With LAK, we obtain for Ag₂In₂Se₃S [Pm] (uniaxial strain ε = -1% along [010]) a density of states within about 0.2 eV of the Fermi level of 0.033 states/eV per atom.
With DFT-PBEsol, we obtain for Ta2WMoC4 [Pmm2] (on the lattice of Ta2WMoN4) a density of states within about 0.2 eV of the Fermi level of 0.524 states/eV per atom.
With DFT (r2SCAN), we obtain for Hf₂MoSiC₄ [P3m1] (uniaxial strain ε = +1.5% along [11̄00]) a density of states within about 0.2 eV of the Fermi level of 0.277 states/eV per atom, an energy relative to the unstrained cell of 1.859 meV/atom and a uniaxial stress, positive in tension of 2.902 GPa.
Calculations on SrMgZn₂Ge₂ [P3̄m1] ((0001) biaxial strain, ε∥ = -2.4%, ε⊥ = 0) with DFT-PBEsol yield a density of states within about 0.2 eV of the Fermi level of 0.172 states/eV per atom and a mean in-plane stress, positive in tension of -4.876 GPa.
With LDA (VWN), we obtain for Ni2In3 [P-3m1] (+1.6% uniaxial strain along [11-20]) a density of states within about 0.2 eV of the Fermi level of 0.344 states/eV per atom.
With OFR2, we obtain for TiNbRu₆ [P4/mmm] a density of states within about 0.2 eV of the Fermi level of 1.179 states/eV per atom.
Calculations on HfMoSi₂C₄ [P3m1] (+2% isotropic strain within the (0001) plane) with LDA+SOC (remark: doubtful: the average over energy may be far from the value at the Fermi level itself, and can even change the other way) yield a density of states within about 0.2 eV of the Fermi level of 0.335 states/eV per atom.
With hybrid DFT (HSE06), we obtain for Zr₄B₂SnGe [P6̄m2] (in the Nb₄B₂SnGe lattice) a density of states within about 0.2 eV of the Fermi level of 0.255 states/eV per atom.
With hybrid DFT (HSE06), we obtain for Y₂MoO₂ [I4/mmm] (remark: not the ground state) a density of states within about 0.2 eV of the Fermi level of 0.064 states/eV per atom, a shear modulus (Hill average) of 41.75 GPa, a Young's modulus (Hill average) of 106.8 GPa, an elastic constant C11 of 151.9 GPa, an elastic constant C12 of 78.72 GPa and an elastic constant C13 of 47.29 GPa.
Calculations on B2 CoAl [Pm3̄m] with TM yield a density of states within about 0.2 eV of the Fermi level of 0.424 states/eV per atom and a mean Fermi velocity of 3.068 10⁵ m/s.
Calculations on TaTi₃Au₂ [Amm2] with hybrid DFT (HSE06) yield a density of states within about 0.2 eV of the Fermi level of 0.685 states/eV per atom, a shear modulus (Hill average) of 48.53 GPa, a Young's modulus (Hill average) of 132.2 GPa, a Poisson's ratio (Hill average) of 0.362, a longitudinal speed of sound in a polycrystal of 4.388 km/s and a transverse speed of sound in a polycrystal of 2.042 km/s.
Calculations on Heusler MgPd₂In with DFT-PBEsol yield a density of states within about 0.2 eV of the Fermi level of 0.379 states/eV per atom and a mean Fermi velocity of 9.523 10⁵ m/s.